DFT results

Formula; Symmetry; Case; Functional; Remark; Energy of formation [eV]
Hf3Zr3PdSb2 (hafnium zirconium palladium antimonide); P31m; neutral Pd on the Sb site (Pd(Sb)), 27-atom host supercell, chemical potentials taken from the elemental phases; HSE06 hybrid DFT; doubtful: it includes the strain energy of another functional's geometry; 1.9
Hf4Ti2CN5; P3m1; neutral Hf vacancy (site 4 of 4), 48-atom cell, from the pure elements; PET-OMat-S (machine-learned potential); -; 5.2